Simulation summary

According to r²SCAN, an O atom (bonded to 2 In and 1 Ga; 2.55 Å from the defect) at an O vacancy (charge +2; the missing O was bonded to 2 In and 1 Ga; nearest metals In at 2.2 Å, Ga at 2.3 Å, Zn at 2.8 Å and In at 3.3 Å) in low-density amorphous InGaZnO₄ (4.75 g/cm³) (remark: not checked against measurements; a learned potential made the glass; includes a lasting rearrangement of the glass; without the cell's charged background, about 0.2 eV higher per unit of positive charge; with the core hole its sign may differ) has an initial-state O 1s binding-energy shift (relative to its element's mean in the defect-free film) of 0.62 eV and an initial-state O 1s binding-energy shift (relative to the same atom without the defect) of 0.43 eV.